DFT results

## Al2O3 on 4H-SiC(0001), O atom (bonded to 1 Si at 1.67 Å and 3 Al at 1.94 to 2.19 Å; 0.8 Å into the amorphous Al2O3 from the interface at the Si face (0001) of 4H-SiC) in a stack
HSE results
remark: one small model of the interface
IAO-derived net atomic charge q(O) in the ground state: -0.84 e